Q: What does r2SCAN give for an O atom (bonded to 4 Zn; 2.97 Å from the defect) at an O vacancy holding one H (charge +1; as H on metal; the missing O was bonded to 1 In, 1 Ga and 1 Zn; nearest metals Ga at 2.0 Å, Zn at 2.0 Å, In at 2.5 Å, Zn at 3.2 Å and In at 3.4 Å) in amorphous InGaZnO₄ (remark: not checked against measurements; a learned potential made the glass; without the cell's charged background, about 0.2 eV higher per unit of positive charge; with the core hole its sign may differ)?
A: The initial-state O 1s binding-energy shift (relative to its element's mean in the defect-free film) is -0.06 eV and the initial-state O 1s binding-energy shift (relative to the same atom without the defect) is 0.14 eV.